GGA-PBEsol run on interstitial nitrogen at an asymmetric 70° grain boundary in hexagonal close-packed ruthenium, boundary planes (10 -6 -4 1)/(8 -6 -2 -9), position 92 in the MLIP stability order of 130 sites (most stable = 1), coverage of 0.99 solute atoms per nm² (remark: not checked against measurements) finished: segregation energy relative to the most stable bulk Ru site (negative = bound) = -0.43 eV